Computed values

Si$_3$Se$_4$ [C2/m] by r2SCAN meta-GGA => avg. NN distance at the Si site (6 neighbors) 2.632 angstrom